Calculated properties

## O [P42/mnm, no. 136], pressure: 8 GPa
r²SCAN+D4 results
net magnetization: 1.0 Bohr magnetons per atom